Computed values

With DFT (r2SCAN), we obtain for the (001) Sr5Ca2 surface (space group C2/c) (t_film = 10.6 Å) a mean distance to the nearest neighbour of 4.054 Å, a distance between the film's outermost nuclei of 9.942 Å and a shortest distance between two atoms of 3.990 Å.

With DFT-PBEsol, we obtain for the (100) Ag2GaBS4 surface (space group I-4) (t_film = 5.5 Å) an ionization energy of 5.43 eV.

With DFT (LDA), we obtain for a (001) film of HfCrP (thickness t ≈ 8 Å) a net moment of 0.00 μB/atom.

Calculations on the (110) SrGeN2 surface (space group I-42d) (t_film = 6.0 Å) with DFT (r2SCAN) yield an electron affinity of 2.09 eV.

Calculations on HfZrTi2Nb4Ge4 (space group Amm2) with DFT (r2SCAN) yield a density of states within about 0.4 eV of the Fermi level of 0.529 states/eV per atom and an energy of mixing from HfTiNb2Ge2 and ZrTiNb2Ge2 in the I4mm structure of 0.315 meV/atom.

With DFT-PBEsol, we obtain for the (001) HfTi4C2N3 surface (space group C2/m) (t_film = 19.3 Å) a density of states within about 0.2 eV of the Fermi level of 0.324 states/eV per atom.

Calculations on a Sn dopant on a Ni site (Sn_Ni) in ilmenite-type nickel titanium oxide (25% Sn-doped) with HISS (remark: not the ground state) yield a computed widest gap near the Fermi level of 2.877 eV, a computed gap between filled and empty levels of 2.877 eV, a net spin moment of the cell of 6 μB and a largest spin moment on one atom of 1.781 μB.

With DFT (LDA), we obtain for the (110) Y3Rh2In surface (space group P4/mmm) (t_film = 4.8 Å) (remark: doubtful) a density of states within about 0.2 eV of the Fermi level of 0.701 states/eV per atom.

With SevenNet-l3i5 (machine-learned potential), we obtain for a Mg dopant on an Ag site (Mg_Ag) (next to 6 Ag and 6 Pd) in Pd4Ag5 (space group I4/mmm) (1 in every 15 substituted) a substitution energy of -1.32 eV.

With PBEsol+SOC, we obtain for Li2IrI6 (space group P-31m) a density of states within about 0.4 eV of the Fermi level of 0.568 states/eV per atom.

With hybrid DFT (HSE06), we obtain for HfGeTe (space group P4/nmm) a density of states within about 0.2 eV of the Fermi level of 0.147 states/eV per atom.

With HISS+SOC, we obtain for the (010) Cs2TiF4Cl2 surface (space group C2/m) (t_film = 6.9 Å) a computed smallest direct gap of 5.709 eV.

With DFT-PBEsol, we obtain for the (110) surface of MgZr3Co2 (space group P4/mmm) (6.5 Å film) a mean distance to the nearest neighbour of 2.643 Å, a distance between the film's outermost nuclei of 4.719 Å and a shortest distance between two atoms of 2.502 Å.

Calculations on Ga substituting for Sn in Pd6SnBi2 (space group Cm) (1 in 4) with MACE-MPA-0 (machine-learned potential) yield a substitution energy of 0.10 eV.

With DFT-PBEsol, we obtain for Si substituting for Al (site 1 of 5) in ScAl5N6 (space group P3m1) (1 in 20) a net spin moment of the cell of 1 μB and a largest spin moment on one atom of 0.090 μB.

With DFT (r2SCAN), we obtain for a neutral In interstitial in BaPtIn3 (space group P4/nmm) (30-atom cell) a largest shift of a host atom of 2.821 Å.

Calculations on the (100) surface of Ga3Al2P3Sb2 (space group Imm2) (8.1 Å film) with r2SCAN+SOC (remark: doubtful: it includes the strain energy of another functional's geometry) yield a surface energy of 0.72 J/m2.

Calculations on a Sc dopant on a Fe site (Sc_Fe) in LiLa2FeO6 (space group R-3) (1 in every 4 substituted) with DFT-PBEsol (remark: not the ground state) yield a net spin moment of the cell of 7.075 μB and a largest spin moment on one atom of 2.196 μB.

With SCAN, we obtain for a neutral missing Ge atom (V_Ge) in GeSi5 (space group P2) (48-atom supercell, Ge-rich conditions) (remark: doubtful: it includes the strain energy of another functional's geometry) a defect formation energy of 4.09 eV.

Calculations on Rb2PdN2O4Cl2 (space group Cmce) with DD-PBE0 (remark: doubtful: the step to a band edge, which was taken from another method's bands, may not hold here) yield a computed widest gap near the Fermi level of 5.272 eV and a computed gap between filled and empty levels of 5.272 eV.

Calculations on a neutral missing C atom (V_C) in niobium gallium carbide (space group R3m) (cell size N_atoms = 28) with DFT (r2SCAN) yield a mean outward shift of the defect site's first shell of neighbours of -0.007 Å and a largest shift of a host atom of 0.045 Å.

With hybrid DFT (HSE06), we obtain for Fe5Al2 (space group R-3m) (remark: doubtful: it includes the strain energy of another functional's geometry) an energy of formation of -0.11 eV/atom.

With RPA@r2SCAN, we obtain for ScIn2Ga2N5 (space group Cm) an energy of formation of -0.55 eV/atom.

With PET-OMAD-S (machine-learned potential), we obtain for the (10-10) NbV2 surface (space group P6_3/mmc) (t_film = 13.1 Å) a surface energy of 2.45 J/m2.